Simulation summary

As2SSc3(10-10) (P-3m1), 9.8 Å thick film
functional: HSE06
vacuum work function: 3.95 eV

Cu2Nb(11-20) (P6/mmm), 6.4 Å thick film
functional: r²SCAN
vacuum work function: 4.79 eV

La4AgAl (P4/mmm), (110) surface, 8.2 Å film
functional: HSE06
vacuum work function: 3.02 eV

Ag4CuIn (P4/mmm), (110) surface, 4.2 Å film
functional: r²SCAN
vacuum work function: 4.36 eV

AgY5(110) (P4/mmm), 10.0 Å thick film
functional: HSEsol
vacuum work function: 2.83 eV

Cu8Sn(001) (I4/mmm), 3.7 Å thick film
functional: GGA-PBEsol
vacuum work function: 4.58 eV

Mo8Ti(100) (I4/mmm), 9.4 Å thick film
functional: vdW-DF3-opt1
vacuum work function: 4.40 eV

Al3CoNiRh(11-20) (P3m1), 8.2 Å thick film
functional: optB88-vdW
vacuum work function: 4.78 eV